Calculated properties

T-phase (P42/nmc) HfO₂ (110) film with 6 layers of metal ions and vacuum on both sides, -1.5% biaxially strained bare slab, indexed to a 3.6 × 3.6 × 5.2 Å cell; r2SCAN+rVV10 (remark: not checked against measurements; it may have no barrier to the lower form; only metastable); mean bond length of O bound to 2 cations (at the surface): 2.02 Å; mean Bader charge of O bound to 2 cations (at the surface): -1.27 e; mean bond length of O bound to 4 cations (at the surface): 2.22 Å; mean Bader charge of O bound to 4 cations (at the surface): -1.33 e
substrate-free Hf₀.₅Zr₀.₅O₂ film with a thickness of 8 cation layers, cut parallel to the (110) plane of the polar Pca21 crystal, clean 1×2 slab, polar axis along c, alternating Hf/Zr layers; r2SCAN+rVV10 (remark: not checked against measurements); mean bond length of O bound to 2 cations (at the surface): 2.00 Å; mean Bader charge of O bound to 2 cations (at the surface): -1.26 e; mean bond length of O bound to 3 cations (at the surface): 2.11 Å; mean Bader charge of O bound to 3 cations (at the surface): -1.31 e
unsupported (111) nanosheet comprising 8 cationic layers of m-ZrO₂ (P21/c), nothing adsorbed on either face; r2SCAN+rVV10 (remark: not checked against measurements); mean bond length of O bound to 2 cations (at the surface): 2.01 Å; mean Bader charge of O bound to 2 cations (at the surface): -1.26 e; mean bond length of O bound to 3 cations (at the surface): 2.16 Å; mean Bader charge of O bound to 3 cations (at the surface): -1.34 e; mean bond length of O bound to 4 cations (at the surface): 2.22 Å; mean Bader charge of O bound to 4 cations (at the surface): -1.35 e
a free-standing (112) film of 2 cation layers cut from anatase (I41/amd) TiO2, bare; r2SCAN+rVV10 (remark: not checked against measurements; the film left that phase as it relaxed, and what it became depends on the search); mean bond length of O bound to 2 cations (at the surface): 1.81 Å; mean Bader charge of O bound to 2 cations (at the surface): -1.06 e; mean bond length of O bound to 3 cations (at the surface): 1.99 Å; mean Bader charge of O bound to 3 cations (at the surface): -1.19 e